Calculated properties

Sr2CuF6 (Cmce), ion: F, by: vacancy, directions: 3 by a search for hops corrected in HSE06 (with a learned potential, which alone relaxed some or all structures) (remark: here with no correction for the supercell's size) => activation energy for fluorine migration in all three dimensions by the vacancy mechanism, calculated with HSE06 0.686 eV